Simulation summary

When the niobium boride Nb₅B₆ [Cmmm, #65] (cell chosen so that a < b) is calculated with r2SCAN (remark: not checked against measurements), the share of the Fermi surface area (open sheets) is 72 % and the share of the Fermi surface area (closed electron pockets) is 28 %.